First-principles data

We ran BEEF-vdW on rev-vdW-DF2 geometries on an ordered monolayer of the phosphonic acid C11H25O3P (R-PO(OH)2 → RPO3H* + ½ H2, R = undecyl) on pristine NiAl(110) (4.33 molecules/nm², 1 per cell) (remark: this kind of calculation missed its lab check; such changes were mostly too negative) and found that its Φ_coated − Φ_uncoated is -1.84 eV. When an ordered monolayer of the thiol C8H18S (R-SH → RS* + ½ H2, R = octyl) on bare (111)-oriented nickel surface (4.81 molecules/nm², 1 per cell) is calculated with rev-vdW-DF2 (remark: this kind of calculation missed its lab check; such changes were mostly too negative), the Φ_coated − Φ_uncoated is -2.04 eV. When an ordered monolayer of the sulfonic acid C6H6O3S (R-SO3H → RSO3* + H*, R = phenyl, H* on a surface anion) on bare tetragonal SrTiO3(001), TiO2-ended (4.95 molecules per nm², 3 per cell) is calculated with r2SCAN+rVV10 on rev-vdW-DF2 geometries (remark: this kind of calculation missed its lab check; such changes were mostly too negative), the change in work function after coating, taken as the vacuum-level step with band bending neglected is -0.80 eV. When an ordered monolayer of the thiol C12H23F3S (R-SH → RS* + ½ H2, R = 12,12,12-trifluorododecyl) on bare (111)-oriented rhodium surface (4.02 molecules/nm², 1 per cell) is calculated with rev-vdW-DF2 (remark: this kind of calculation missed its lab check; such changes were mostly too negative), the Φ_coated − Φ_uncoated is -0.40 eV. We ran rev-vdW-DF2 on an ordered monolayer of the sulfonic acid C12H26O3S (R-SO3H → RSO3* + ½ H2, R = dodecyl) on bare (111)-oriented platinum surface (4.28 molecules/nm², 2 per cell) (remark: this kind of calculation missed its lab check; such changes were mostly too negative; includes a rearrangement of the surface) and found that its Φ_coated − Φ_uncoated is -2.72 eV. We ran BEEF-vdW on rev-vdW-DF2 geometries on an ordered monolayer of the thiol C6H6S (R-SH → RS* + ½ H2, R = phenyl) on bare WC(0001), ending in W (3.9 molecules/nm², 2 per cell) (remark: this kind of calculation missed its lab check; such changes were mostly too negative; a ring has leant over, and binds through its carbons) and found that its Φ_coated − Φ_uncoated is -1.85 eV. We ran optB88-vdW on rev-vdW-DF2 geometries on an ordered monolayer of the amine C12H27N (R-NH2 → RNH2*, R = dodecyl) on bare rutile TiO₂(110) (3.49 molecules/nm², 2 per cell) (remark: this kind of calculation missed its lab check; sensitive to the slab's thickness; such changes were mostly too negative) and found that its change in work function after coating, taken as the vacuum-level step with band bending neglected is -2.14 eV. When an ordered monolayer of the alkyne C8H6 (R-C≡CH → RCC* + ½ H2, R = phenyl) on bare Ta(110) (4.35 molecules per nm², 2 per cell) is calculated with BEEF-vdW on rev-vdW-DF2 geometries (remark: this kind of calculation missed its lab check; such changes were mostly too negative), the Φ_coated − Φ_uncoated is -0.70 eV.